DFT results

BiNbLi₂O₆ (R3), -1% equibiaxial strain in (0001) by DFT (PBEsol) => relative change in the (0001) interplanar spacing 0.396 %